Simulation summary

BeMg4Se5 [I-4] | MACE-MPA-0 (machine-learned potential) | bulk modulus K: 53 GPa
Mo6IrCu [No. 200] | MACE-MPA-0 (machine-learned potential) | bulk modulus K: 281 GPa
La2ScIn3Te6 [No. 8] | PET-OMat-S (machine-learned potential) | bulk modulus K: 26 GPa
CsRb2Na3P2 [No. 166] | MACE-MPA-0 (machine-learned potential) | bulk modulus K: 11 GPa
In3Ga2P4Sb [No. 8] | PET-OMAD-S (machine-learned potential) | bulk modulus K: 63 GPa
InAsO4 [I41/a] | SevenNet-l3i5 (machine-learned potential) | bulk modulus K: 139 GPa
Ba5SrS2Se4 [No. 12] | HISS | bulk modulus K: 43 GPa
SrInClBr2 [P21/m] | DFT (PBEsol) | bulk modulus K: 14 GPa
Mg2TaN3 [Cmc21] | r2SCAN meta-GGA | bulk modulus K: 132 GPa
BaAg2HfS4 [No. 23] | DFT (PBEsol) | bulk modulus K: 41 GPa
Ta4MoC4 [No. 87] | PET-MAD-S 1.6 (machine-learned potential) | bulk modulus K: 241 GPa
BiSAt [P21/m] | PET-MAD-S 1.6+D3(BJ) (machine-learned potential) (remark: doubtful: it relaxed to a cell whose proportions differ from the given one's by over 8%) | bulk modulus K: 15 GPa
Rb3Cr3Se2S4 [P1] | MACE-MPA-0 (machine-learned potential) | bulk modulus K: 51 GPa
ScMoN3 [No. 63] | PET-OMAD-S (machine-learned potential) | bulk modulus K: 164 GPa
BaSr3CaTe5 [No. 8] | r2SCAN meta-GGA | bulk modulus K: 35 GPa
Rb2Ca2AsSb [No. 99] | PET-MAD-S 1.6 (machine-learned potential) | bulk modulus K: 21 GPa
CuGaCl4 [I-4] | MACE-MPA-0 (machine-learned potential) | bulk modulus K: 7 GPa
TaVCSi [P-3m1] | PET-OMAD-S (machine-learned potential) | bulk modulus K: 207 GPa
Li2ZnSnS4 [I-42m] | DFT-LDA | bulk modulus K: 50 GPa
AlGaSnI6 [No. 146] | PBEsol+D3(BJ) | bulk modulus K: 22 GPa
Sc3Ru2Ni [No. 123] | DFT (PBEsol) | bulk modulus K: 142 GPa
Y2ScNa3O6 [No. 12] | DFT (PBEsol) | bulk modulus K: 94 GPa
SrCa2Te3 [P-3m1] | DFT (PBEsol) | bulk modulus K: 39 GPa
LiSrP [No. 129] | DFT (PBEsol) | bulk modulus K: 47 GPa